DFT results

Task: estimate the r2SCAN-L result for calcium magnesium selenide (CaMg5Se6) (space group C2/m) (+0.8% (100) biaxial strain).
Answer: directional harmonic mean hole mass ⟨1/m_h*⟩⁻¹ 0.464 m_e, strain energy per atom 1.020 meV per atom and mean biaxial stress (tension positive) 1.034 GPa

Task: estimate the AM05 result for gold molybdenum oxide (Au2MoO4) (space group Fd-3m).
Answer: directional harmonic mean hole mass ⟨1/m_h*⟩⁻¹ 2.300 m_e

Task: estimate the GGA-PBEsol result for a sheet of Pb2SeTe (on the lattice of Sn2SeTe).
Answer: directional harmonic mean hole mass ⟨1/m_h*⟩⁻¹ 0.109 m_e

Task: estimate the DFT-LDA result for C2H2Cl4 (space group P21/c) (remark: doubtful).
Answer: directional harmonic mean hole mass ⟨1/m_h*⟩⁻¹ 3.023 m_e